Q: What does HSE06 give for In at the Mo position in pyrochlore Mo₂O₇Y₂ (1 in 8)?
A: The total spin moment ms of the cell is 13 μB and the maximum spin magnetic moment on a single atom is 1.350 μB.